La$_{6}$TeO$_{12}$ (R$\bar{3}$, rhombohedral) by DFT (r2SCAN) => bulk over shear modulus 2.38, longitudinal sound speed 5.69 km/s, transverse sound speed 2.96 km/s, mean sound speed 3.31 km/s, Debye temperature 389 K, minimum lattice thermal conductivity 1.0 W/(m K)